DFT results

With rev-vdW-DF2//r2SCAN+rVV10, we obtain for the etch step (*O)2Si(CH3)2 + H2O(g) → (*O)2Si(CH3)(OH) + CH4(g) (H2O replacing CH3) on amorphous SiO2 with 4.1 Si-CH3 per nm² (at the Si that starts bonded to O at 1.64, O at 1.65, C at 1.84 and C at 1.85 Å, whose 1.85 Å bond breaks, 1.45 nm² cell) (remark: r2SCAN+rVV10 missed its lab check on barriers; may include the release of crowding strain; one patch of a glass that a learned potential made; one site of one small amorphous model) an energy barrier from the adsorbed reactants to the transition state of 2.19 eV.